Computed values

Q: What does HSE06 hybrid DFT give for a S atom occupying an O lattice site (S(O)) (5-fold site) in francium thallium tantalum oxide Fr₂TlTaO₄ (Imm2, no. 44) (3.12% S doping)?
A: The computed widest gap in the density of states around EF is 4.551 eV and the computed energy gap between occupied and unoccupied states is 4.551 eV.

Task: estimate the BLYP result for the (10-10) surface of InTeS2 (R-3m) (10.9 Å film).
Answer: density of states within about 0.2 eV of the Fermi energy 0.172 states/eV per atom

Task: estimate the r2SCAN meta-GGA result for intermetallic AgCu₆In (P-6m2, no. 187).
Answer: density of states within about 0.4 eV of the Fermi energy 0.252 states/eV per atom

Task: estimate the r2SCAN meta-GGA result for intermetallic ZrNi₈ (I4/mmm, no. 139).
Answer: formation energy from the elements -0.13 eV/atom

Task: estimate the HSE06 hybrid DFT result for a neutral vacancy on the S sublattice (V(S)) in In₆Se₃S₂ (C2/m, no. 12) (relative to the pure elements, supercell of 33 atoms) (remark: doubtful: it includes the strain energy of another functional's geometry).
Answer: E_f 1.53 eV

Task: estimate the BEEF-vdW result for the (001) surface of LiCdBO₃ (lithium cadmium borate) (P-1, no. 2) (16.5 Å slab) (remark: doubtful: it includes the strain energy of another functional's geometry).
Answer: γ_surf 0.35 J/m^2

Q: What does SevenNet-0+D3(BJ) (machine-learned potential) give for a S atom occupying an O lattice site (S(O)) in GeCu₂O₄ (C2/c, no. 15) (1 of 16 replaced)?
A: The ΔE_sub is 1.89 eV.

Q: What does DFT (PBEsol) give for Ta substituting for Sc in ScNi2Al2 (P4/nmm) (1 in 8)?
A: The ΔE_sub is 1.55 eV.

Q: What does r2SCAN meta-GGA give for ordered Cd₀.₂Hg₀.₂Zn₀.₆S (Pm, no. 6)?
A: The me* is 0.16 m_0.

Q: What does r2SCAN meta-GGA give for the (110) intermetallic NbW₅Mo₄ surface (P4/mmm, no. 123) (8.9 Å slab)?
A: The γ_surf is 3.21 J/m^2.

Task: estimate the GFN1-xTB (tight binding) result for an As atom occupying a S lattice site (As(S)) (site 2 of 5) in ordered NbWS₂.₅Se₁.₅ (Pm, no. 6) (1 of 10 replaced).
Answer: density of states within about 0.4 eV of the Fermi energy 0.825 states/eV per atom

Task: estimate the HSE06 hybrid DFT result for the strontium hafnium phosphide SrHfP₂ (R3m, no. 160).
Answer: density of states within about 0.4 eV of the Fermi energy 0.078 states/eV per atom

Q: What does r2SCAN+D3(BJ) give for a nanosheet of ordered Sn₀.₅Ge₀.₅Bi₂Te₄ (Cm, no. 8) (N = 2 layers) (remark: doubtful)?
A: The work function φ is 5.28 eV.

Q: What does HSE06 hybrid DFT give for Al₈C₂S₇O (Cm, no. 8)?
A: The theoretical density is 2.385 g/cc, the avg. NN distance rNN is 2.056 Å, the lattice constant a is 9.971 Å, the b-axis lattice constant is 6.671 Å, the cell parameter along the c axis is 10.09 Å and the cell angle beta (conventional cell) is 94.43 °.

Task: estimate the DFT (PBEsol) result for the (0001) surface of Pd3AuBi2Sb6 (R-3) (11.1 Å film).
Answer: density of states within about 0.2 eV of the Fermi energy 0.479 states/eV per atom

Q: What does r2SCAN+D3(BJ) give for the (100) surface of gallium aluminum nitride GaAl₂N₃ (I-4m2, no. 119) (4.7 Å slab)?
A: The ionization potential is 5.45 eV.

Q: What does HISS+SOC give for scheelite lithium lutetium fluoride?
A: The computed direct band gap is 11.09 eV.
As measured, it has a band gap of 10.4 eV (scheelite, single crystal).

Q: What does HSE06 hybrid DFT give for the (010) Y₆Sb₅Se surface (C2/m, no. 12) (19.2 Å slab) (remark: doubtful: it includes the strain energy of another functional's geometry)?
A: The γ_surf is 1.16 J/m^2.

Q: What does r2SCAN meta-GGA give for the (001) surface of titanium vanadium silicide TiV₂Si₆ (C222, no. 21) (6.4 Å slab)?
A: The γ_surf is 2.14 J/m^2.

Task: estimate the HSE06+D3 result for VTeI (P21/m) (remark: doubtful: the k-points may have missed a band edge, or a crossing of bands).
Answer: computed band gap 1.12 eV

Task: estimate the DFT (PBEsol) result for Fe substituting for Rh in NbRhNi8Al2 (P4/mmm) (1 in 4).
Answer: density of states within about 0.4 eV of the Fermi energy 0.899 states/eV per atom, spin polarization P close to the Fermi level -10.68 %, total spin moment per cell 3.543 Bohr magnetons and maximum atom-resolved spin moment 1.138 Bohr magnetons

Task: estimate the r2SCAN meta-GGA result for a S atom occupying a Br lattice site (S(Br)) in EuBrI (Pnma, no. 62) (1 of 8 replaced).
Answer: total spin moment per cell 55 Bohr magnetons and maximum atom-resolved spin moment 6.890 Bohr magnetons

Task: estimate the HSE06 hybrid DFT result for Tl2TiCl2Br4 (C2/m).
Answer: computed band gap 2.70 eV

Q: What does r2SCAN+rVV10 give for intermetallic PtPd₂Cu (Cmcm, no. 63)?
A: The density of states within about 0.2 eV of the Fermi energy is 1.446 states/eV per atom.